{"formula": "a-InGaZnO4 obtained at a quenching rate of 270 K ps⁻¹", "case": "Zn atom (bonded to 4 O and 1 H; to 4 O without the defect; 1.97 Å from the defect) at interstitial H (charge -1; as H on metal; nearest metals Ga at 1.8 Å, Zn at 1.8 Å, Zn at 2.0 Å, Ga at 2.7 Å and In at 3.5 Å)", "xc": "r2SCAN", "remark": "such values missed their lab check; a learned potential made the glass; usually not the lowest form at this charge", "⁶⁷Zn NQCC (C_Q) [MHz]": 7.6, "electric field gradient asymmetry parameter": 0.34}